Simulation summary

Within GGA-PBEsol, CaNi2Ge2 (I4/mmm) is found to have an electrical resistivity of a square nanowire 8 nm wide at 300 K of 24.5 μΩ·cm.